First-principles data

## YTiNi4Ga2 [P-6m2]
r2SCAN+rVV10 results
density of states within about 0.2 eV of the Fermi level: 0.693 states/eV per atom

## PtSSe [P3m1, trigonal], at 2 GPa
rVV10 results
remark: without LO-TO splitting
top optical phonon: 306 cm-1

## MgTi2Cu3 [P4/mmm, tetragonal], on the lattice of MgTi2Pd3
DFT-LDA results
net moment: 0.0 μB/atom

## Mn2CoSi [F-43m], on the lattice of Mn2RuSi
PET-OMat-S (machine-learned potential) results
lowest optical phonon at the zone centre (negative if imaginary): 217.4 cm⁻¹

## In3GaP2Sb2 [R3m], +2.4% biaxial strain in the (0001) plane
SevenNet-0 (machine-learned potential) results
remark: without LO-TO splitting
top optical phonon: 337 cm-1

## BaZn2Ge2 [Fmmm, orthorhombic]
MACE-MPA-0 (machine-learned potential) results
volume: 22 Å³/atom

## MgRuSn2O6 [C2/m]
HSE results
net moment: 0.1 μB/atom

## Na2TeSOF4 [Cm, monoclinic]
GGA-PBEsol results
mean electronic relative permittivity: 2.660
long-wavelength refractive index (mean over directions): 1.631

## Ir3WO8 [Immm, orthorhombic]
HSE12 results
net moment: 0.1 μB/atom

## hexagonal BaBr2 [P-62m], -3% uniaxial strain along [1-100]
HSE results
theoretical smallest direct gap: 5.045 eV

## La2Cu2Sn [Immm]
HISS+SOC results
volume: 24 Å³/atom

## AlVO4 (aluminium vanadate) [F-43m, cubic]
BLYP results
Poisson's ratio (Hill average): 0.387
longitudinal speed of sound in a polycrystal: 8.261 km/s
transverse speed of sound in a polycrystal: 3.541 km/s
elastic Debye temperature: 425.6 K

## Ga3AlBN5 [R3m, rhombohedral]
HSE results
theoretical smallest direct gap: 3.771 eV
hole mass (harmonic mean over directions): 0.572 m_e

## RuGa2 [Fddd, orthorhombic], +1.5% biaxial strain in the (001) plane
r²SCAN results
energy relative to the unstrained cell: 5.374 meV/atom
mean in-plane stress, positive in tension: 4.208 GPa

## ScAgTe2 [R3m, rhombohedral]
r2SCAN+D3(BJ) results
energy of formation: -0.9 eV/atom

## CsKAgAs [Ama2, orthorhombic]
PBEsol+D3(BJ) results
hole mass (harmonic mean over directions): 2.095 m_e

## Sr2ScNbO6 [Fm-3m]
r²SCAN results
density: 5.125 g/cm³
mean distance to the nearest neighbour: 2.163 Å
lattice constant a: 8.094 Å
mean distance from the Sc site to its 6 nearest neighbours: 2.070 Å

## CuPd2 [I4/mmm]
PET-OMAD-S (machine-learned potential) results
bulk modulus: 179 GPa

## La3Au3Bi2SbH3 [R3, rhombohedral]
SevenNet-0+D3(BJ) (machine-learned potential) results
energy of formation: -0.7 eV/atom

## Ga2Al3As5 [Cm], -2.4% uniaxial strain along [100], other dimensions held
SevenNet-0 (machine-learned potential) results
remark: without LO-TO splitting
top optical phonon: 327 cm-1

## SrMgAu2Sn2 [P-3m1, trigonal]
HSE results
remark: without LO-TO splitting
top optical phonon: 191 cm-1

## MgHfPd2 [Fm-3m, cubic]
r²SCAN results
elastic constant C44: 57.80 GPa
Poisson's ratio (Hill average): 0.358
longitudinal speed of sound in a polycrystal: 4.443 km/s
transverse speed of sound in a polycrystal: 2.090 km/s
elastic Debye temperature: 272.8 K

## BiAlS3 [P2_1/m, monoclinic]
GGA-PBEsol results
transverse speed of sound in a polycrystal: 2.127 km/s
elastic Debye temperature: 248.4 K

## ScBr3 (scandium bromide) [Pm-3m, cubic]
HISS results
theoretical smallest direct gap: 4.244 eV
measured: ScBr3 (R-3): optical gap = 3.5 eV (p to d band edge, approximate, optical absorption)